Li12 O11 S1 Sc4 in Amm2, #38 by PET-OMat-S (machine-learned potential) (remark: without LO-TO splitting) => maximum zone-center phonon frequency (no LO-TO splitting) 671 cm^-1
Ga3 P1 Sb2 in I4/mmm, #139, at the lattice parameters of In3PSb2 by DFT (PBE) => density of states N(E) averaged over approximately EF ± 0.2 eV 0.602 states/eV per atom